Task: estimate the r²SCAN+rVV10 result for RuCp2 adsorbed on Si(100)-(2×1), with one Br on each dimer atom (coverage 0.85 per nm², intact).
Answer: shortest adsorbate-surface Ru(ads)···Br(surf) contact (non-bonded) 3.99 Å and largest Δd(Ru-C) on adsorption 0.011 Å

Task: estimate the HSE06 (partly with r²SCAN force constants) + T-matrix and Boltzmann transport result for Y on Si's site in 3C-SiC (F-43m) (charge +1, 2 unpaired electrons, no free-carrier scattering, 1e20 defects/cm³, 300 K, relaxation-time approximation) (remark: the same calculation in r2SCAN missed its lab check on dopants that give free carriers; the defect's scattering is probably a little low; leaves out scattering by the defect's spin or reorientation; may not be converged in the phonon mesh; from a small supercell, whose images affect the defect strongly).
Answer: frequency at which the cumulative κ_L reaches 50% of its total 4.2 THz and phonon MFP Λ at κ_cum/κ_L = 50% 190 nm